crystal; symmetry; method; volume per atom [A^3/atom]
Lu2RuO5; P21/c; hybrid DFT (HSE06); 12.0
V5Pd4Au6; C2/m, no. 12; DFT (r2SCAN); 15.7
Ac2W2O7; I4_1/a, no. 88; r²SCAN+U; 14.5
AlTiTaO6; Pnc2, no. 30; DFT (r2SCAN); 10.1
SrC3; Pm, no. 6; r²SCAN+rVV10; 15.6
Sc2MoN4; P2/c, no. 13; DFT (r2SCAN); 12.1
ZnCo3N4; P-43m; DFT (r2SCAN); 10.3
Cs4MnFe3O8; P-4, no. 81; hybrid DFT (HSE06); 18.3